ZrLaGe in I4/mmm, neutral V_Ge, 30 atoms per supercell, pure elements as reference
functional: HSE06 hybrid DFT
remark: doubtful: it includes the strain energy of another functional's geometry
formation energy: 3.56 eV

Ga7InSe4S4 in Pm, neutral Ga_i, 32 atoms per supercell, pure elements as reference
functional: r2SCAN+D3(BJ)
formation energy: 2.19 eV

Zn2CdMg3S6 in R3m, neutral V_Mg (site 2 of 3), 48 atoms per supercell, pure elements as reference
functional: HSE06 hybrid DFT
remark: doubtful: it includes the strain energy of another functional's geometry
formation energy: 6.41 eV

TaPd2Cu in I4/mmm, neutral Pd vacancy, 32-atom cell, from the pure elements
functional: DFT (PBEsol)
formation energy: 2.76 eV

Mg2In3 in R-3m, neutral In vacancy (next to 6 In and 6 Mg), 35-atom cell, In-rich
functional: DFT (PBEsol)
remark: doubtful: it relaxed to a cell whose proportions differ from the given one's by over 8%
formation energy: 0.81 eV

CuAg7 in Cmmm, neutral V_Ag (next to 12 Ag), silver-rich, 32 atoms/cell
functional: r2SCAN+D3(BJ)-ATM
formation energy: 0.91 eV

RuCr3V4 in Pmmm, neutral O_i, 32 atoms per supercell, pure elements as reference
functional: DFT-LDA
remark: doubtful: it includes the strain energy of another functional's geometry
formation energy: -3.77 eV

AlZn3Sc2 in P6_3/mmc, neutral Al_Sc, 36 atoms per supercell, pure elements as reference
functional: MACE-MPA-0 (machine-learned potential)
formation energy: 0.87 eV

Mg6Ga5N in R-3c, neutral Mg interstitial, 24-atom cell, from the pure elements
functional: HSE06 hybrid DFT
remark: doubtful: it includes the strain energy of another functional's geometry
formation energy: 1.43 eV

Pt3PdGe2 in Pmc2_1, neutral V_Pt (site 1 of 3), 24 atoms per supercell, pure elements as reference
functional: PET-MAD-S 1.6 (machine-learned potential)
remark: doubtful: it relaxed to a cell whose proportions differ from the given one's by over 8%
formation energy: 0.74 eV

VNb3N4 in P3m1, neutral Vac_N (site 3 of 4), 32 atoms per supercell, pure elements as reference
functional: DFT (PBEsol)
formation energy: 3.01 eV

TiZrGeSi3 in C222_1, neutral Zr_Si (14-fold site), 36 atoms per supercell, pure elements as reference
functional: r2SCAN+SOC
remark: doubtful: it includes the strain energy of another functional's geometry
formation energy: 0.86 eV

Ni2B in Pnma, neutral Ni vacancy (15-fold site), 24-atom cell, Ni-rich
functional: HSE06 hybrid DFT
remark: doubtful: it includes the strain energy of another functional's geometry
formation energy: 1.58 eV

AlCu4Ca2Ge3 in P-4m2, neutral V_Ge (5-fold site), 30 atoms per supercell, pure elements as reference
functional: DFT-LDA
remark: doubtful: it includes the strain energy of another functional's geometry
formation energy: 2.49 eV

Ga3As2Sb in R3, neutral Sb_i, 24 atoms per supercell, pure elements as reference
functional: PET-OMat-S (machine-learned potential)
formation energy: 3.00 eV

In5Ga3P6As2 in Pm, neutral P vacancy (site 5 of 6), 32-atom cell, from the pure elements
functional: MS0
remark: doubtful: it includes the strain energy of another functional's geometry
formation energy: 2.48 eV

Nb3Ta5C2N2 in P3m1, neutral V_Nb (site 2 of 3), 48 atoms per supercell, pure elements as reference
functional: HSE06 hybrid DFT
remark: doubtful: it includes the strain energy of another functional's geometry
formation energy: 3.49 eV

BeH2 in I-42d, neutral O interstitial, 48-atom cell, from the pure elements
functional: SevenNet-l3i5+D3(BJ) (machine-learned potential)
formation energy: -3.98 eV

In6Au7Sb2 in P-3m1, neutral V_Au (site 2 of 4), 45 atoms per supercell, pure elements as reference
functional: DFT (PBEsol)
remark: doubtful
formation energy: 0.48 eV

TaNi3 in P63/mmc, neutral Ni vacancy, 24-atom cell, Ni-rich
functional: HSE06 hybrid DFT
remark: doubtful: it includes the strain energy of another functional's geometry
formation energy: 2.00 eV

Cu4Ag2Ni in I4mm, neutral Cu_Ni, 35 atoms per supercell, pure elements as reference
functional: r2SCAN meta-GGA
formation energy: -0.14 eV

Zr6RuTe2 in P31m, neutral Te interstitial, 27-atom cell, from the pure elements
functional: DFT (PBEsol)
formation energy: 2.49 eV

GaYI4 in C2/m, neutral O_i, 36 atoms per supercell, pure elements as reference
functional: DFT-LDA
remark: doubtful: it includes the strain energy of another functional's geometry
formation energy: -2.23 eV

AlAuS2 in P4_2/m, neutral V_Au, 32 atoms per supercell, pure elements as reference
functional: PET-OMat-S+D3(BJ) (machine-learned potential)
formation energy: 0.69 eV